crystal, symmetry, system, method, remark, workfunction [eV], experiment
FeRuP4, "P2/m, monoclinic", "(110) surface plane, 12.2 Å slab", DFT (r2SCAN), -, 5.00, -
NbRh, -, "(101) film, about 11 Å thick, with Zr for the outermost Nb", DFT (r2SCAN), -, 4.06, -
LaMg3, -, "(0001)-oriented slab, ca. 8 Å thick, outermost lanthanum exchanged for cadmium", DFT (PBEsol), -, 3.44, -
Pt2LaSrAs2, "P-3m1, trigonal", "(11-20) surface plane, 6.4 Å slab", DFT (PBEsol), -, 3.92, -
Al2Cu4AgNi, "R3m, rhombohedral", "(11-20) surface plane, 6.2 Å slab", r²SCAN+rVV10, -, 4.76, -
BiSnAu2, "Pmmn, orthorhombic", "(001) surface plane, 7.8 Å slab", HISS, -, 4.58, -
Al2AgAu2Ca, "P-3m1, trigonal", "(10-10) surface plane, 7.7 Å slab", DFT (PBEsol), -, 4.25, -
VTi2C3, "I4/mmm, tetragonal", "(100) surface plane, 4.5 Å slab", DFT (PBEsol), doubtful, 4.08, -
Zr4CSb2As, "P-3m1, trigonal", "(11-20) surface plane, 5.4 Å slab", DFT (PBEsol), -, 3.97, -
CaYPt2, Fm-3m, "(110) surface, 7.3 Å film", TM, -, 3.27, -
molybdenum disilicide (MoSi2), "Pnma, orthorhombic", "(001) surface plane, 16.7 Å slab", DFT (PBEsol), -, 3.80, MoSi2 (I4/mmm): work function 4.5 eV (approximate mid-value of reported values)
PtSr2Ba3, -, "(100)-oriented slab, ~9 Å thick, indexed on the ordered crystal's axes, outermost Ba replaced by Rb", DFT (PBEsol), -, 2.30, -